Calculated properties

We ran r²SCAN+rVV10 on LiGeBO₄ [#82] and found that its frequency of the lowest-lying optic mode at the zone centre is 243 cm^-1 and its maximum phonon frequency ω_max at Γ (with NAC) is 1100 cm^-1.
When Rh₂BeH₂ [#139] is calculated with r²SCAN, the frequency of the lowest-lying optic mode at the zone centre is 82 cm^-1 and the highest Γ-point phonon frequency without LO–TO splitting is 817 cm^-1.